DFT results

Crystal; Symmetry; Case; Theory; Remark; Result
Cu2ZnPbSe4; I-4; -; r2SCAN; -; volume 23.9 Å³ per atom
AgIn4AlTe8; P-42m; -; PBEsol; -; incompressibility 27 GPa
ordered Ba0.5Ca0.5O; P63/mmc, No. 194; -; PBEsol; -; Debye temperature from elastic constants 396.9 K
Sr2SbH; P4/nmm, No. 129; -; TASK; -; direction-averaged hole mass m_h (harmonic mean) 0.600 m_0
Ta3Cr; P4/mmm, No. 123; -; HISS; without LO-TO splitting; highest phonon wavenumber at q = 0 (without LO–TO splitting) 290 cm^-1
gadolinium pyrosilicate; C2/m, No. 12; biaxially strained by +0.75% in the (100) plane; PBEsol; -; magnetization M 1.27 μB per atom
cotunnite-type calcium hydride; Pnma, No. 62; -; r2SCAN; -; calculated direct band gap 4.240 eV
TaTi2SiC4; P3m1, No. 156; -2.4% axial strain in the [0001] direction; r2SCAN; -; "a 3.309 angstrom; c-axis length 10.62 angstrom; crystal density 5.819 g/cm3; avg. NN distance r_NN 1.972 angstrom; distance from silicon to the closest atom in its first coordination shell 1.863 angstrom; first-shell Si bond distance (max.) 2.001 angstrom"
Ga3BP4; Pmm2, No. 25; -; MGGAC; -; calculated direct band gap 1.572 eV
ordered Mg0.75Zn0.25O; Imm2, No. 44; -; r2SCAN; doubtful: two programs disagree under PBEsol; "direction-averaged lattice contribution to the thermal conductivity at 300 K 24.80 W/(m K); average lattice thermal conductivity of the isotopically pure crystal at 300 K 25.66 W/(m K)"
Ca3SiF2; Cmcm, No. 63; -; PBE0; -; calculated E_g 2.25 eV
Ca2Na2SeTeF2; P4mm, No. 99; -; HSE06; -; average electron effective mass 0.31 m_0